Simulation summary

PW91 run on SnGeTe2(010) surface (space group Cm, monoclinic), 8.5-Å-thick slab (remark: doubtful: it includes the strain energy of another functional's geometry) finished: surface energy = 0.2 J/m²
r2SCAN meta-GGA run on CdP2 (space group Pna21), (010) surface, 11.0 Å film finished: surface energy = 0.8 J/m²
r2SCAN meta-GGA run on C49-TiSi2(001) surface, 3.5-Å-thick slab (remark: doubtful: it includes the strain energy of another functional's geometry) finished: surface energy = 1.8 J/m²
PBEsol+D3 run on Hg2SSe(11-20) surface (space group P3m1, trigonal), 8.7-Å-thick slab finished: surface energy = 0.4 J/m²
PBEsol+D3 run on GaAl4P5(11-20) surface (space group R3m, rhombohedral), 3.9-Å-thick slab (remark: doubtful: it includes the strain energy of another functional's geometry) finished: surface energy = 1.0 J/m²
DFT (PBEsol) run on W2MoCrN4 (space group Cm), (010) surface, 7.1 Å film finished: surface energy = 2.4 J/m²
MACE-MPA-0 (machine-learned potential) run on L11 PtCu(11-20) surface, 9.5-Å-thick slab finished: surface energy = 1.9 J/m²
DFT (PBEsol) run on Cd(110) surface (space group I4/mmm, tetragonal), 13.6-Å-thick slab finished: surface energy = 0.4 J/m²; vs experiment: Cd (phase not stated): mean surface energy = 0.67 J/m² (573 K)
r2SCAN meta-GGA run on GeSiO4(010) surface (space group P21/c, monoclinic), 8.7-Å-thick slab (remark: doubtful: it includes the strain energy of another functional's geometry) finished: surface energy = 1.3 J/m²
MACE-MPA-0 (machine-learned potential) run on SrZrO2(11-20) surface (space group R3m, rhombohedral), 7.3-Å-thick slab finished: surface energy = 0.5 J/m²
PET-OMat-S (machine-learned potential) run on VTaSe4(010) surface (space group Cmmm, orthorhombic), 8.9-Å-thick slab finished: surface energy = 0.1 J/m²
vdW-DF-cx run on TiMoN2(10-10) surface (space group P-3m1, trigonal), 9.9-Å-thick slab (remark: doubtful: it includes the strain energy of another functional's geometry) finished: surface energy = 2.5 J/m²
DFT (PBE) run on alpha-MoSi2 (space group I4/mmm), (001) surface, 3.9 Å film (remark: doubtful: it includes the strain energy of another functional's geometry) finished: surface energy = 2.3 J/m²
DFT (PBE) run on CdMnS2(100) surface (space group Pmn21, orthorhombic), 8.2-Å-thick slab finished: surface energy = 0.4 J/m²
r2SCAN+rVV10 run on Ba4HgCdSn2 (space group R-3m), (10-10) surface, 5.2 Å film finished: surface energy = 0.7 J/m²
DFT (PBEsol) run on CdTe(110) surface, 6.9-Å-thick slab finished: surface energy = 0.3 J/m²
PET-OMat-S (machine-learned potential) run on CuSn4(110) surface (space group Ccce, orthorhombic), 11.1-Å-thick slab finished: surface energy = 0.4 J/m²
PW91 run on TiSiC2 (space group R3m), (11-20) surface, 4.8 Å film (remark: doubtful: it includes the strain energy of another functional's geometry) finished: surface energy = 2.1 J/m²
LAK run on baddeleyite-type HfO2(010) surface, 10.3-Å-thick slab (remark: doubtful: it includes the strain energy of another functional's geometry) finished: surface energy = 3.0 J/m²
DFT (PBEsol) run on Sn2Ge3Se2Te3(010) surface (space group Cm, monoclinic), 4.2-Å-thick slab finished: surface energy = 0.2 J/m²
MEAM (force field) run on CoCu2 (space group Fm-3m), (111) surface, 12.8 Å film (remark: doubtful: the cells may differ in a second way, such as a distortion that only some of them made, so their differences needn't come from the stated change) finished: surface energy = -0.1 J/m²
DFT (PBEsol) run on MnFeGaBi(100) surface (space group Pmn21, orthorhombic), 8.2-Å-thick slab finished: surface energy = 1.1 J/m²
vdW-DF-cx run on Pb2SnSe3(11-20) surface (space group P-3m1, trigonal), 8.6-Å-thick slab (remark: doubtful: it includes the strain energy of another functional's geometry) finished: surface energy = 0.5 J/m²
DFT (PBE) run on Bi2O2Te (space group I4/mmm), (101) surface, 3.8 Å film finished: surface energy = 0.3 J/m²